RbNaLi4Sb2 (rubidium sodium lithium antimonide) in R-3m, rhombohedral by HSE06 hybrid DFT -> calculated smallest direct band-gap energy Eg,dir 1.21 eV
Ba3Sc2O5I2 in I4/mmm by r2SCAN meta-GGA -> net magnetization 0.00 Bohr magnetons per atom
WMoC2 (tungsten molybdenum carbide) in P-6m2, hexagonal by r2SCAN meta-GGA -> volume per atom 10.4 Å3/atom
HfTe2 (hafnium ditelluride) in P63mc, hexagonal by r²SCAN+rVV10 -> energy barrier for interlayer sliding 1.40 meV/Å², energy barrier for interlayer sliding at the more resistant gap if two exist 1.40 meV/Å²